Ta3Ru2IrB3 (Pmma)
functional: PBE
bulk modulus K: 294 GPa

CsAgF5 (Cmmm)
functional: r2SCAN
magnetization M: 0.00 μB/atom

TaVMn2 (Fm-3m)
functional: r2SCAN
formation enthalpy: -0.09 eV atom⁻¹

YbCdSi (P6_3/mmc)
functional: r2SCAN
formation enthalpy: -0.42 eV atom⁻¹

H3B7O9 (R3)
functional: PBE
density: 0.71 g/cc
decomposition energy ΔEd (compound minus competing phases): 42 meV atom⁻¹
cohesive energy (E_coh): 5.99 eV atom⁻¹

Li2Ce2Cu8Al7 (C2/m)
functional: PBE
density: 5.54 g/cc
decomposition energy ΔEd (compound minus competing phases): 18 meV atom⁻¹
cohesive energy (E_coh): 3.69 eV atom⁻¹
electronic density of states at the Fermi level N(EF): 0.79 per eV per atom

KV4O5 (P1)
functional: r2SCAN+U
atomic volume: 11.0 Å³/atom

CsRbTc2I6 (Fm-3m)
functional: r2SCAN+rVV10
formation enthalpy: -0.62 eV atom⁻¹